Simulation summary

Crystal, Symmetry, Case, Theory, Remark, Result
"AB-type thermal ALD process for NiSi2 on Si-terminated NiSi2(111) (A = Ni(tmeda)Cl2, B = SiH3N(CH3)2)", -, "doses: 10 Pa for 2 s then 100 Pa for 10 s, with 5 s purges, tmeda: tetramethylethylenediamine", a mean-field microkinetic model on rev-vdW-DF2 (worse than guessing on published processes), "this model missed its lab check; growth from the precursor alone may be false; the model has no sink for the precursor's carbon, so any that stays limits growth; some by-products' volatility is assumed; saturation is unsure, as dense layers rebuild the surface; a dose's limit may be the assumed depth at some temperatures", "lower bound of the atomic layer deposition temperature window, scanned over 50–400 °C 150 °C"
amorphous Si3N4 with 4.3 NH2 and 4.3 NH per nm², -, "reaction N-H* + SiMe2(NMe2)2 → N-SiMe2(NMe2)* + HNMe2 (SiMe2(NMe2)2 = bis(dimethylamino)dimethylsilane), 1.16 nm² cell, gas at 10 Pa", transition-state theory on rev-vdW-DF2//r²SCAN+rVV10, this method missed its lab check on sticking probabilities; its edge-sharing tetrahedra may be unusually reactive; one patch of a glass that a learned potential made; the slab has a lower form, "log10(net TOF / s⁻¹) at 150 °C, without competing reactions -12.4; log10(net TOF / s⁻¹) at 250 °C, without competing reactions -10.6; log10(net TOF / s⁻¹) at 350 °C, without competing reactions -9.3; log10(net TOF / s⁻¹) at 450 °C, without competing reactions -8.4"
gaseous Sn(NMe2)3⁻, -, "singlet, anion of: tris(dimethylamido)tin", ωB97X-D3(BJ), -, distance between the central Sn atom and a coordinating N atom 2.121 Å; smallest nitrogen–tin–nitrogen angle 90 deg; widest N–Sn–N angle 103 deg
amorphous HfO2 on amorphous Al2O3, -, Hf atom (bonded to 4 O at 1.94 to 2.11 Å; 2.0 Å from the defect's centre; 0.7 Å into the amorphous HfO2 from the interface) at an O vacancy (charge 0; 1.0 Å into the amorphous Al2O3 from the interface) in a stack, HSE06 ΔSCF, atoms' shifts narrowly missed their lab check; one small model of the interface; the frozen core made Hf's shifts 21% too large in test molecules, Hf 4f core-level shift relative to the same atom in the defect-free structure -0.59 eV
CO⁺ + Ni(CO)(NH3) + 2e⁻ fragmentation channel of gas-phase Ni(CO)2(NH3) under electron impact, -, -, PBE0-D3(BJ)//ωB97X-D3(BJ), not checked against measurements, thermodynamic energy threshold E_thr at 0 K 15.19 eV
CaO(100) at zero adsorbate coverage, -, "reaction Ca* + Hacac(g) → Ca(acac)* + H* (on O) at a top Ca atom (originally bonded to 5 O), 1.37 nm² supercell", rev-vdW-DF2//r²SCAN+rVV10, not checked against measurements, ligand-uptake reaction energy -1.92 eV
silicon-I, -, "As_Si-B_Si complex, charge 0, atom: B with 3 Si at 2.09 Å and 1 As at 2.19 Å, part of the defect", HSE06 ΔSCF on r²SCAN geometries, "such values missed their lab check, which had only other elements; one k-point can split like atoms by about 0.3 eV", B 1s core-level binding energy shift relative to substitutional B on the Si site in charge state -1 0.99 eV
AlF2* on Mo(110), -, -, rev-vdW-DF2, this method missed its lab check, formation energy referenced to solid Al and gas-phase HF and H2 -3.94 eV
gas-phase dissociation WOCl4(OMe2)⁻ → WCl4(OMe2)⁻ + O, -, -, ωB97M-V//ωB97X-D3(BJ), not checked against measurements, dissociation energy at 0 K 7.16 eV
niobium, #229, "freestanding 0.47 nm thick membrane with (110) surface orientation, made, d = 2 ML, current parallel to [001], T = 300 K", PBEsol on rescaled r²SCAN geometries, not checked against measurements, Sharvin conductance per unit width with E_F shifted by -0.2 eV 12.5 G₀/nm; Sharvin conductance per unit width with E_F shifted by -0.1 eV 13.0 G₀/nm; Sharvin conductance per unit width with E_F shifted by +0.1 eV 11.7 G₀/nm; Sharvin conductance per unit width with E_F shifted by +0.2 eV 11.1 G₀/nm
*BHN(C(CH3)(NCH3))(CH3) → *BN(C(CH3)(NCH3))(CH3) + *H over Ru(10-15), -, -, harmonic transition-state theory on rev-vdW-DF2, this method missed its lab check on barriers; a bond is so stretched that an adsorbate may be little more than its pieces, log₁₀ of the forward rate constant k_f (s⁻¹) at 200 °C 12.5; log₁₀ of the forward rate constant k_f (s⁻¹) at 300 °C 12.4; log₁₀ of the forward rate constant k_f (s⁻¹) at 400 °C 12.4
gas-phase dissociation GaF3(PMe3)⁺ (in loosely held pieces) → GaF2(PMe3)⁺ + F, -, -, ωB97M-V//ωB97X-D3(BJ), not checked against measurements, dissociation energy at 0 K 2.61 eV
Si3Ge (P-4m2) with Al on 3.12% of the Ge sites (3.8×10²⁰ cm⁻³), -, "ordered alloy, periodic array of neutral dopants, at the undoped r2SCAN lattice, no spin-orbit coupling", HSE06 on r²SCAN geometries, this method missed its lab check, computed change in E_g with doping (host-like valence edge to host-like conduction edge) -0.054 eV
gas-phase dissociative electron attachment e⁻ + GaMeCl2 → GaMeCl⁻ + Cl, -, -, ωB97M-V//ωB97X-D3(BJ), not checked against measurements, thermodynamic energy threshold E_thr at 0 K 2.47 eV
non-crystalline InGaZnO4 formed by cooling at 3 kelvin per picosecond, -, "O atom (bonded to 1 Ga and 3 Zn; 3.51 Å from the defect) at an O vacancy (charge +2; the missing O was bonded to 1 In, 1 Ga and 1 Zn; nearest metals Zn at 2.2 Å, Ga at 2.5 Å, In at 2.7 Å, Ga at 3.2 Å and In at 3.4 Å)", HSE06 on r²SCAN geometries, such values missed their lab check; a learned potential made the glass, ¹⁷O QCC (C_Q) 1.59 MHz
bixbyite indium(III) oxide, -, "C_O-W_In complex, C1 geometry, q = +3", HSE06 at r²SCAN's lattice, -, bond length r(C–O) in the defect centre 1.489 Å
amorphous indium zinc oxide (In:Zn = 1:5 in atomic ratio) with interstitial hydrogen, -, -, HISS + transition-state theory with r²SCAN prefactors, "a learned potential made the glass; the activation energy is too high, to judge by measurements", "standard deviation across samples of the Arrhenius activation energy of defect diffusion, charge state +1, 100 to 400 °C 0.18 eV"
free-standing slab model of the anatase (I41/amd) TiO2 (001) surface containing 3 cation layers, -, bare surfaces, HSE06 on r²SCAN+rVV10 geometries, not checked against measurements; these methods wrongly put other TiO2 phases below rutile, "E − E_bulk(rutile, P42/mnm) 557.4 meV per cation; parent-crystal energy referenced to the bulk P42/mnm rutile phase -91.7 meV per cation"
"hexagonal MoS2 (2H, P63/mmc) with 12.5% V occupancy of the Mo site (2.3×10²¹ V atoms/cm³)", -, "ordered uncharged dopants in a bulk layered crystal, r2SCAN+rVV10-optimized lattice of the undoped material, spin-orbit effects ignored", TASK on r²SCAN+rVV10 geometries, not checked against measurements, hole–dopant scattering potential (rms matrix element × cell volume) for states 1.14 Å⁻¹ apart and 0.90 eV from the band edge 65 eV Å³
substitutional Sb atom in the topmost atomic layer of the stepped Ir(211) surface, -, -, RPBE on rescaled rev-vdW-DF2 geometries, the same calculation in rev-vdW-DF2 missed its lab check on pure metals, "Sb-on-Ir defect formation energy E_f (chemical potentials: gas-phase SbH3 − 3/2 H2 for Sb, elemental solid for Ir) -3.15 eV; segregation energy E_seg with respect to the same type of site at a depth of 4.6 Å (negative if this site is favoured) -3.57 eV"
the gas-phase reaction Ge(NHtBu)4 → Ge(NH2)(NHtBu)3 + Me2C=CH2, -, -, PBE0-D3(BJ), not checked against measurements, reaction enthalpy ΔH_r at T = 298 K 63.6 kJ/mol; ΔS_rxn at 298 K and 1 bar 197 J/(mol K)
anatase TiO2 with 1 Hf for Ti in 8 formula units, -, "(101) film at +2% biaxial strain, space group P1, the ideal anatase cell's axes", PBEsol, "not checked against measurements; the cell is polar, so this may be a frozen ferroelectric's response; includes local shifts around the defects", ionic polarisation using formal charges 2.2 μC cm⁻²
HfZrO4, Pc, "F on O's site, polar orthorhombic phase, Hf and Zr in alternate (001) planes, charge 0, spin 1/2, on the O site with 1 Hf and 2 Zr at a mean 2.11 Å, about C1 symmetry, nucleus: Hf with 7 O at 2.06 to 2.23 Å, 3.38 Å from the atom with the most spin", r²SCAN on HSE06 geometries, hardly checked against measurements for such a metal; the isotropic part lacks core polarization, Hf-177 isotropic HFCC 23.9 MHz; axial hyperfine constant b of hafnium-177 with A∥ = a + 2b -0.82 MHz
"P–S pair (neutral atoms, isolated)", -, lowest-energy electronic state found, scalar-relativistic r²SCAN, -, energy gap between the two lowest electronic configurations found at 0.125 Å 0.94 eV; energy gap between the two lowest electronic configurations found at 0.15 Å 0.83 eV; energy gap between the two lowest electronic configurations found at 0.35 Å 0.05 eV; energy gap between the two lowest electronic configurations found at 0.45 Å 0.70 eV; energy gap between the two lowest electronic configurations found at 0.5 Å 0.08 eV; energy gap between the two lowest electronic configurations found at 0.8 Å 0.43 eV